The 12 O atoms (those within 4 Å of the defect) at an O vacancy (charge 0; the missing O was bonded to 2 Ga and 1 Zn; nearest metals Zn at 1.5 Å, Ga at 1.6 Å, Ga at 2.3 Å, Ga at 2.5 Å and Ga at 3.4 Å) in amorphous mixed oxide of indium, gallium and zinc in the atomic proportions 2:1:1 was studied in r²SCAN (remark: not checked against measurements; a learned potential made the glass), where its initial-state ⟨E$_B$(defect) − E$_B$(no defect)⟩ for the O 1s level of the same atoms equals 0.04 eV.